{"formula": "strontium iodide (SrI2)", "sg": "#62", "case": "neutral Sr vacancy defect, periodic cell with 24 atoms", "xc": "PBE", "average outward movement of the atoms coordinating the defect site [Å]": 0.039, "max. displacement of host atoms [Å]": 0.185}
{"formula": "TiNbH4", "sg": "#166", "case": "neutral Ti vacancy defect, periodic cell with 24 atoms", "xc": "PBEsol", "average outward movement of the atoms coordinating the defect site [Å]": -0.033, "max. displacement of host atoms [Å]": 0.092}
{"formula": "Sr2MgB2S6", "sg": "#12", "case": "neutral S vacancy defect (3-fold site), periodic cell with 33 atoms", "xc": "PBEsol", "average outward movement of the atoms coordinating the defect site [Å]": 0.019, "max. displacement of host atoms [Å]": 0.704}
{"formula": "ScCu2InO4", "sg": "#164", "case": "neutral Cu vacancy defect, periodic cell with 32 atoms", "xc": "PBEsol", "average outward movement of the atoms coordinating the defect site [Å]": 0.087, "max. displacement of host atoms [Å]": 0.143}
{"formula": "Bi2SO5", "sg": "Aem2", "case": "neutral Bi vacancy (5-fold site), 32-atom cell", "xc": "PBE+D3(BJ)", "average outward movement of the atoms coordinating the defect site [Å]": 0.109, "max. displacement of host atoms [Å]": 0.587}
{"formula": "cobalt aluminate (CoAl2O4)", "sg": "#227", "case": "neutral Co-on-Al antisite, periodic cell with 28 atoms", "xc": "PBEsol", "average outward movement of the atoms coordinating the defect site [Å]": 0.016, "max. displacement of host atoms [Å]": 0.017}
{"formula": "sphalerite (zinc sulfide)", "case": "neutral Zn-on-S antisite, periodic cell with 32 atoms", "xc": "PBEsol", "average outward movement of the atoms coordinating the defect site [Å]": 0.121, "max. displacement of host atoms [Å]": 0.121}
{"formula": "W3MoSe6Te2", "sg": "#6", "case": "neutral Se-on-Te antisite (next to 2 Mo and 1 W), periodic cell with 24 atoms", "xc": "PBE+D3(BJ)", "average outward movement of the atoms coordinating the defect site [Å]": -0.038, "max. displacement of host atoms [Å]": 0.042}
{"formula": "SnSi5Ge6", "sg": "Pmm2", "case": "neutral Sn-on-Ge antisite (site 4 of 4), 24-atom cell", "xc": "PBEsol", "average outward movement of the atoms coordinating the defect site [Å]": 0.122, "max. displacement of host atoms [Å]": 0.132}
{"formula": "Mo4S3Se3Te2", "sg": "#156", "case": "neutral Se-on-S antisite (site 1 of 3), periodic cell with 36 atoms", "xc": "PBE+D3(BJ)", "average outward movement of the atoms coordinating the defect site [Å]": 0.042, "max. displacement of host atoms [Å]": 0.044}
{"formula": "NbMo2S3Se3", "sg": "#156", "case": "neutral S-on-Mo antisite (site 1 of 2), periodic cell with 36 atoms", "xc": "PBE+D3(BJ)", "average outward movement of the atoms coordinating the defect site [Å]": 0.078, "max. displacement of host atoms [Å]": 0.125}
{"formula": "PtCu4", "sg": "#166", "case": "neutral Pt vacancy defect, periodic cell with 35 atoms", "xc": "LDA", "average outward movement of the atoms coordinating the defect site [Å]": -0.050, "max. displacement of host atoms [Å]": 0.051}
{"formula": "vacancy-ordered double perovskite rubidium hexabromoplatinate", "case": "neutral Pt vacancy defect, periodic cell with 36 atoms", "xc": "PBE", "average outward movement of the atoms coordinating the defect site [Å]": 0.163, "max. displacement of host atoms [Å]": 0.163}
{"formula": "ordered Ge0.5Si0.5O2", "sg": "#20", "case": "neutral O vacancy defect (site 2 of 2), periodic cell with 24 atoms", "xc": "PBEsol", "average outward movement of the atoms coordinating the defect site [Å]": -0.285, "max. displacement of host atoms [Å]": 0.563}
{"formula": "alpha-LiGaO2", "sg": "R-3m", "case": "neutral Li-on-Ga antisite, 28-atom cell", "xc": "LDA", "average outward movement of the atoms coordinating the defect site [Å]": 0.074, "max. displacement of host atoms [Å]": 0.076}
{"formula": "RuCuAl2", "sg": "#38", "case": "neutral Cu-on-Al antisite (next to 6 Cu and 2 Ru), periodic cell with 24 atoms", "xc": "PBEsol", "average outward movement of the atoms coordinating the defect site [Å]": -0.008, "max. displacement of host atoms [Å]": 0.069}